First-principles data

- clean Si(001)-2×1 terminated by a monolayer of As, neutral S atom on Si's site, in-plane supercell area 2.36 nm²: RPBE//r2SCAN+rVV10 (remark: r2SCAN+rVV10 missed its lab check; may include the trapping of the dopant's carrier; the dopant has lost some of that site's bonds) segregation energy from layer 9 to layer 4 (between dimer rows), negative if favorable 0.01 eV